Calculated properties

compound; space group; functional; remark; energy of mixing from ZrIBr2 and ZrClBr2 in the Ama2 structure [meV/atom]
Zr2IClBr4; Pm; r2SCAN+rVV10; doubtful: it includes the strain energy of another functional's geometry; -4.571